Simulation summary

glassy InGaZnO₄, O atom (bonded to 1 Ga and 3 Zn at 1.81 to 2.17 Å), undefected host, quenched structure no. 4 by r2SCAN meta-GGA (remark: such values missed their lab check; a learned potential made the glass) => C_Q(¹⁷O) 2.28 MHz, asymmetry ηQ of the quadrupole coupling tensor 0.52